Calculated properties

compound & space group & functional & remark & highest Γ-point phonon frequency [cm-1] \\
\hline
monoclinic VP2 & C2/m & DFT-PBEsol & without LO-TO splitting & 460 \\